When a C substitutional on O in bodieite (Bi2SO10Te2) (Wyckoff site 8f, x = 0.2, y = 0.39, z = 0.01, optimal growth conditions for forming this defect) is calculated with r²SCAN with HSE06 band edges (remark: further charges may be stable), the formation energy with the Fermi level at midgap is 4.66 eV.
When a Bi vacancy in Bi2Se2S [No. 62] (Wyckoff 4c, x = 0.01, y = 0.25, z = 0.17, in the chemical potential limit that most favors the defect) is calculated with r²SCAN+rVV10 with HSE06 band edges, the formation energy with the Fermi level at midgap is 1.16 eV.
We ran r²SCAN+rVV10 with HSE06 band edges on a Sr vacancy in CaSrSe2 [No. 129] (at the allowed chemical potentials that minimize its formation energy) and found that its formation energy with the Fermi level at midgap is 1.00 eV.
We ran r²SCAN+rVV10 with HSE06 band edges on a Hf substitutional on Zr in 1T-zirconium disulphide [No. 164] (at the allowed chemical potentials that minimize its formation energy) and found that its formation energy with the Fermi level at midgap is -0.03 eV.
When a F substitutional on O in BeMgO2 [No. 33] (under growth conditions most conducive to the defect, on the 4a site at (0.11, 0.15, 0.43)) is calculated with r²SCAN with HSE06 band edges (remark: further charges may be stable), the formation energy with the Fermi level at midgap is -0.75 eV.
We ran r²SCAN with HSE06 band edges on a Ni substitutional on Zn in ZnHg2S3 [No. 36] (at the allowed chemical potentials that minimize its formation energy) (remark: further charges may be stable) and found that its formation energy with the Fermi level at midgap is 0.28 eV.
We ran r²SCAN with HSE06 band edges on an O vacancy in WSrON2 [No. 1] (lattice site 1a (0.49 0.0 0.04), host decomposition products as atomic reservoirs) (remark: further charges may be stable) and found that its formation energy with the Fermi level at midgap is -0.81 eV.
We ran r²SCAN with HSE06 band edges on a Pr substitutional on Sr in Be3SrO4 [No. 190] (at the allowed chemical potentials that minimize its formation energy) (remark: further charges may be stable) and found that its formation energy with the Fermi level at midgap is -1.09 eV.
When interstitial Ag in BiAg3O3 [No. 80] (in equilibrium with the competing phases the host would decompose into) is calculated with r²SCAN with HSE06 band edges (remark: further charges may be stable), the formation energy with the Fermi level at midgap is 1.41 eV.
When interstitial N in TiCa4N4 [No. 2] (at the allowed chemical potentials that minimize its formation energy) is calculated with r²SCAN with HSE06 band edges, the formation energy with the Fermi level at midgap is 1.52 eV.
We ran r²SCAN with HSE06 band edges on a Mg substitutional on Li in Li4CaB10O20H4 [No. 30] (Wyckoff 4c, x = 0.32, y = 0.55, z = 0.19, in the chemical potential limit that most favors the defect) and found that its formation energy with the Fermi level at midgap is 0.96 eV.
We ran r²SCAN+rVV10 with HSE06 band edges on a Br substitutional on Se in Rb4Th2P6Se18 [No. 2] (Wyckoff position 2i (0.27, 0.03, 0.98), at the chemical potential limit that most favours the defect) and found that its formation energy with the Fermi level at midgap is 0.98 eV.